Compound, Symmetry, Functional, Result
BaSr2AlO4F, "I4/mcm, No. 140", r²SCAN, F 2p orbital occupancy per atom 5.8; occupied F 2p band center relative to the valence band maximum -4.60 eV
La2Ni3IrSi4, "P4mm, No. 99", r²SCAN, dNN(Ni–Si) 2.37 Å; dNN(Ir–Si) 2.44 Å; dNN(La–Si) 3.12 Å; dNN(La–Ni) 3.16 Å
Co3Ni4Rh2, "C2/m, No. 12", r²SCAN, average net Bader charge per Co atom 0.27 e; average net Bader charge per Ni atom 0.01 e; average net Bader charge per Rh atom -0.41 e
MgAlON, "Pca21, No. 29", r²SCAN, bulk modulus K 161 GPa
La3FeAu, "C2/m, No. 12", r²SCAN, La 5d orbital occupancy per atom 2.3; EF-referenced center of mass of the occupied La 5d partial DOS -1.49 eV; La 4f orbital occupancy per atom 0.1; EF-referenced center of mass of the occupied La 4f partial DOS -1.33 eV; Fe 3d orbital occupancy per atom 6.7; EF-referenced center of mass of the occupied Fe 3d partial DOS -2.40 eV
KTl2NbO4, "Pmn21, No. 31", r2SCAN+rVV10, in-plane electron mass 0.65 mₑ; electron DOS effective mass 1.4 mₑ; effective density of states in the conduction band at 300 K 4.1e+19 cm⁻³; energy separation to the next conduction band 0.30 eV; effective hole mass 2.4 mₑ; effective mass of holes within the layers 1.6 mₑ
C15H17N3O4, "P-1, No. 2", r2SCAN+rVV10, dNN(H–N) 1.02 Å; dNN(H–O) 1.03 Å; dNN(C–H) 1.08 Å; dNN(C–O) 1.23 Å; dNN(C–N) 1.32 Å; closest C–C contact distance 1.34 Å
ordered GeBr1.5Cl0.5, "C2/m, No. 12", r2SCAN+rVV10, electron DOS effective mass 0.58 mₑ; effective density of states in the conduction band at 300 K 1.1e+19 cm⁻³; energy separation to the next conduction band 0.41 eV; effective hole mass 1.5 mₑ; hole density-of-states effective mass 2.2 mₑ; valence band effective density of states Nv at 300 K 8e+19 cm⁻³
Ba3SrAs2N, "Immm, No. 71", r2SCAN+rVV10, absolute value of eQV_zz/h at the arsenic nucleus 21.7 MHz; frequency of the uppermost As NQR line 10.9 MHz; electric field gradient (EFG) Vzz at nitrogen nuclei 5.85 ×10²¹ V/m²; ηQ(N) 0.54; absolute value of eQV_zz/h at the nitrogen nucleus 2.89 MHz; frequency of the uppermost N NQR line 2.56 MHz
ZnCoFe4O8, "R3m, No. 160", r2SCAN+U shifted to the HSE06 gap, calculated energy difference ΔE (absorption onset minus band gap) 0.84 eV; energy at which direct absorption first reaches 10 per micrometre 3.48 eV; α_dir(589 nm) 0.00 per μm; ideal solar cell efficiency for a 0.5 μm thick absorber with direct absorption only 3.7 %
chernovite-(Y) (YAsO4), -, r²SCAN, average net Bader charge per Y atom 2.34 e; average net Bader charge per As atom 2.85 e; average net Bader charge per O atom -1.30 e
LaTiO3, "R-3c, No. 167", r2SCAN+U, hull distance 11 meV per atom; crystallographic density Dx 6.22 g/cm^3